DFT results

When rock-salt ZrN (space group Fm-3m) (-2.25% biaxial strain in the (001) plane, other dimensions held) is calculated with PBEsol, the mean distance to the nearest neighbour is 2.225 Å, the shortest distance from Zr to its first shell of neighbours is 2.225 Å and the longest distance from Zr to its first shell of neighbours is 2.276 Å.
We ran PBEsol on CuInSe₂ (space group I4̄2d) (keeping the CuInS₂ lattice) and found that its mean distance to the nearest neighbour is 2.329 Å and its mean distance from the Se site to its 4 nearest neighbours is 2.387 Å.
When CaP₂Pb₂ (space group P3̄m1) (keeping the CaCd₂P₂ lattice) is calculated with PBEsol, the mean distance to the nearest neighbour is 2.738 Å and the mean distance from the Pb site to its 7 nearest neighbours is 3.024 Å.
When fluorite-type F₂Hg (keeping the CdF₂ lattice) is calculated with PBEsol, the mean distance to the nearest neighbour is 2.337 Å and the mean distance from the Hg site to its 8 nearest neighbours is 2.337 Å.
We ran PBEsol on β-CoGa (keeping the CoAl lattice) and found that its mean distance to the nearest neighbour is 2.442 Å and its mean distance from the Ga site to its 8 nearest neighbours is 2.442 Å.
We ran r2SCAN on CuRhRuTa (space group P4mm) (keeping the TaRuRhAl lattice) and found that its mean distance to the nearest neighbour is 2.643 Å and its mean distance from the Cu site to its 8 nearest neighbours is 2.670 Å.
When alpha′-Ag3In (space group Pm-3m) (-1.5% biaxial strain in the (001) plane) is calculated with PBEsol, the mean distance to the nearest neighbour is 2.883 Å and the shortest distance from In to its first shell of neighbours is 2.883 Å.
We ran PBE+D3(BJ) on ordered Ge₀.₅Si₀.₅C (space group P6̄m2) ([112̄0]–[0001] shear strain: +0.75%) and found that its mean distance to the nearest neighbour is 1.827 Å, its shortest distance from Si to its first shell of neighbours is 1.827 Å and its longest distance from Si to its first shell of neighbours is 1.827 Å.
When L12 Ga₃Sc (space group Pm3̄m) (keeping the ScAl₃ lattice) is calculated with PBEsol, the mean distance to the nearest neighbour is 2.880 Å and the mean distance from the Ga site to its 12 nearest neighbours is 2.880 Å.
We ran r2SCAN on tetragonal BaO2 (space group I4/mmm) (+3% shear strain between [110] and [001]) and found that its mean distance to the nearest neighbour is 1.889 Å and its longest distance from Ba to its first shell of neighbours is 2.797 Å.
When CaO₆Sb₂ (space group P3̄1m) (keeping the PbSb₂O₆ lattice) is calculated with PBEsol, the mean distance to the nearest neighbour is 2.079 Å and the mean distance from the Ca site to its 6 nearest neighbours is 2.519 Å.
We ran PBEsol on CuRhTi₂ (space group P4/mmm) (keeping the RhCuAl₂ lattice) and found that its mean distance to the nearest neighbour is 2.556 Å and its mean distance from the Ti site to its 8 nearest neighbours is 2.568 Å.
We ran r2SCAN on WNbCSi (space group Pmm2) (on the lattice of WMoCSi) and found that its mean distance to the nearest neighbour is 2.280 Å and its mean distance from the Nb site to its 2 nearest neighbours is 2.227 Å.
We ran PBEsol on Na₂O₂Pb (space group I4/mmm) (keeping the Na₂HgO₂ lattice) and found that its mean distance to the nearest neighbour is 2.140 Å and its mean distance from the Pb site to its 2 nearest neighbours is 2.091 Å.
We ran r2SCAN on CdPb₂S₂Se (space group I4/mmm) (keeping the MgPb₂S₂Se lattice) and found that its mean distance to the nearest neighbour is 2.795 Å and its mean distance from the Cd site to its 6 nearest neighbours is 2.844 Å.
We ran PBEsol on InNaSe₂ (space group R3̄m) (-3.6% biaxial strain in (0001), no Poisson relaxation) and found that its mean distance to the nearest neighbour is 2.763 Å, its shortest distance from Na to its first shell of neighbours is 2.915 Å and its longest distance from Na to its first shell of neighbours is 2.915 Å.